r²SCAN+rVV10 with HSE06 band edges gives PtO2 on MoSe2 a CBM of PtO₂ relative to MoSe₂ of -0.805 eV. r²SCAN+rVV10 with HSE06 band edges predicts that 1L-BN/1L-MoO₃ (remark: unreliable, as it has next to no gap) has a CBM of BN relative to MoO₃ of 4.48 eV. r²SCAN+rVV10 with HSE06 band edges predicts that 1L-CdBr₂/1L-WTeS has a CBM of CdBr₂ relative to WTeS of 0.873 eV. r²SCAN+rVV10 with HSE06 band edges predicts that 1L-Mo₀.₅W₀.₅Te₂/1L-HfNBr has a CBM of Mo₀.₅W₀.₅Te₂ relative to HfNBr of 0.454 eV. r²SCAN+rVV10 with HSE06 band edges predicts that 1L-PtTeSe/1L-HfS₂ has a CBM of PtTeSe relative to HfS₂ of 0.317 eV. r²SCAN+rVV10 with HSE06 band edges predicts that SiH on MoSi2N4 has a CBM of SiH relative to MoSi₂N₄ of 0.911 eV. r²SCAN+rVV10 with HSE06 band edges gives WSSe on Mo0.25W0.75S2 a CBM of WSSe relative to Mo₀.₂₅W₀.₇₅S₂ of 0.558 eV. r²SCAN+rVV10 with HSE06 band edges predicts that 1L-Bi₂Se₃/1L-MoS₂ has a CBM of Bi₂Se₃ relative to MoS₂ of -1.23 eV.